Task: estimate the r²SCAN result for Ba2Ta15O32 (space group R-3).
Answer: elastic modulus C33 206.8 GPa, elastic modulus C44 78.40 GPa, Hill-averaged Poisson ratio 0.272, polycrystalline P-wave velocity 5.202 km/s, shear sound speed (polycrystalline) 2.913 km/s and Debye temperature from elastic constants 413.0 K

Q: What does LDA give for YCo4Sn2Ge4 (space group I-42m, No. 121) (remark: doubtful: it includes the strain energy of another functional's geometry)?
A: The formation energy per atom is -0.4 eV per atom.

Q: What does HSE06 give for Fe9Al8In4 (space group P1, No. 1) (remark: doubtful: it includes the strain energy of another functional's geometry)?
A: The formation energy per atom is 0.0 eV per atom.

Task: estimate the r2SCAN+rVV10 result for the (010) facet of VPd5 (space group Cmmm, No. 65) (11.4 Å thick).
Answer: calculated bandgap energy 0.0 eV

Task: estimate the LDA result for the (11-20) surface of Ca2Zn2SiGe (space group P-6m2) (6.3 Å film).
Answer: electronic DOS in a window of about ±0.2 eV centered on the Fermi energy 0.539 states/eV per atom

Q: What does r2SCAN+D3(BJ) give for a Te substitutional on Cl (2-fold site) in TaOCl2Br (space group C2/m, No. 12) (1 out of 12)?
A: The calculated maximum gap around the Fermi energy is 1.393 eV and the calculated gap between the highest occupied and lowest unoccupied levels is 1.393 eV.

Task: estimate the LDA result for the (100) facet of Sc5Co2In4 (space group Pbam, No. 55) (3.7 Å thick).
Answer: calculated bandgap energy 0.0 eV

Q: What does PET-OMat-S (machine-learned potential) give for Pd4Au2Cu5 (space group C2/m, No. 12)?
A: The volume is 14 Å³ per atom.